Simulation summary

compound & system & theory & remark & result \\
\hline
OH-terminated α-cristobalite SiO$_{2}$(101) bearing 4.9 single Si–OH groups per square nanometer & C atom (in a molecule with no bond to the surface; bonded to 3 H and Si; one of 3 alike) of intact adsorbed SiMe3(NEt2), coverage = 0.61/nm2 & PBEsol ΔSCF on r2SCAN+rVV10 geometries & not checked against measurements & core-level C 1s binding-energy shift (relative to C bonded to 3 H and Si in gaseous SiMe3(NEt2)) -0.13 eV \\
bare Mo(110) & C atom (bonded to 3 H and C, and to Mo of the surface) of intact adsorbed acetylacetone (enol), coverage 0.89 per nm² & r2SCAN ΔSCF on r2SCAN+rVV10 geometries & not checked against measurements & core-level C 1s binding-energy shift (relative to C bonded to 3 H and C in gaseous Hacac, 1.49 Å from its heavy neighbour, after adding the adsorbate-free surface's work function) -1.44 eV; initial-state part of the C 1s shift (relative to C bonded to 3 H and C in gaseous Hacac, 1.49 Å from its heavy neighbour, after adding the adsorbate-free surface's work function) 1.52 eV; final-state (screening) part of the C 1s shift (relative to C bonded to 3 H and C in gaseous Hacac, 1.49 Å from its heavy neighbour, after adding the adsorbate-free surface's work function) -2.96 eV \\
bare a-InGaZnO$_{4}$ surface & C atom (in C2H5; bonded to 3 H and C) of reacted InEt3 (split into C4H10In (on O) and C2H5 (on In)), coverage = 0.86/nm2 & PBEsol ΔSCF on r2SCAN+rVV10 geometries & not checked against measurements; one small patch, and a learned potential made the glass; other products may be lower & core-level C 1s binding-energy shift (relative to C bonded to 3 H and C in gaseous InEt3) 0.44 eV \\
adsorbate-free Ru (0001) facet & C atom (in C14H16Ru; bonded to 2 H and 2 C; one of 2 alike) of reacted Ru(EtCp)2 (split into C14H16Ru (on Ru) and 2 × H (on Ru)), coverage = 0.99/nm2 & PBEsol ΔSCF on r2SCAN+rVV10 geometries & not checked against measurements; other products may be lower; the hole is probably overscreened in this small cell; a charge-transfer final state, so the main line may lie higher & core-level C 1s binding-energy shift (relative to C bonded to 2 H and 2 C in gaseous Ru(EtCp)2, after adding the adsorbate-free surface's work function) 0.35 eV \\
hydroxylated α-Al$_{2}$O$_{3}$(0001) surface with 15.3 bridging OH groups per nm² & C atom (in C4H13N2Si; bonded to 3 H and N; one of 4 alike) of the adsorbed product of the step O-H* + SiH(NMe2)3 → O-SiH(NMe2)2* + HNMe2, coverage = 0.73/nm2 & HSE06 ΔSCF on r2SCAN+rVV10 geometries & not checked against measurements; the product may have lower forms & C 1s core-electron binding energy shift (ΔCEBE) from C attached to 3 H and one N in gaseous (Me2N)3SiH -0.80 eV \\
F/Si(100)-(2×1) (1 ML, one F per dimer atom) & C atom (in C2H4O2; bonded to 3 H and C) of reacted acetic acid (inserted into a surface Si-Si bond), coverage = 0.85/nm2 & HSE06 ΔSCF on r2SCAN+rVV10 geometries & not checked against measurements; other products may be lower & ΔE$_{B}$(C 1s) relative to C coordinated by 3 H and one C in AcOH gas -0.55 eV \\
amorphous HfO2 with 6.7 OH per nm² & C atom (bonded to H, O and C) of intact adsorbed benzaldehyde, coverage 0.84 per nm² & HSE06 ΔSCF on r2SCAN+rVV10 geometries & not checked against measurements; one small patch, and a learned potential made the glass; less sure, as electrons probably drifted into a level that the hole pulls down & core-level C 1s binding-energy shift (relative to C bonded to H, O and C in gaseous benzaldehyde) -0.90 eV \\
bare, unpassivated (-111) surface of the monoclinic polymorph of ZrO$_{2}$ & C atom (in C5HF6O2; bonded to O and 2 C; one of 2 alike) of reacted hexafluoroacetylacetone (enol) (split into C5HF6O2 (on Zr) and H (on O)), coverage = 0.75/nm2 & PBEsol ΔSCF on r2SCAN+rVV10 geometries & not checked against measurements; other products may be lower; less sure, as electrons probably drifted into a level that the hole pulls down & C 1s binding energy shift relative to C bonded to O and 2 C in gas-phase Hhfac (heavy-atom neighbors at 1.31, 1.36 and 1.52 Å) -1.47 eV \\